{"formula": "ZnTe grown at 700 °C with anion share 0.45, incorporating 5% MgTe and 10^19.55 phosphorus atoms per cm³", "xc": "VASP (PBEsol with hybrid band edges)", "log10 of the holes per cm³": 19.54, "log10 of the compensating charge per cm³": 17.96, "supersaturation [eV]": 0.502}
{"formula": "GaAs grown at 425 °C with anion share 0, incorporating 32% AlAs and 10^17.5 zinc atoms per cm³", "xc": "VASP (PBEsol)", "log10 of the holes per cm³": 17.44, "log10 of the solubility per cm³": 18.47, "supersaturation [eV]": -0.183}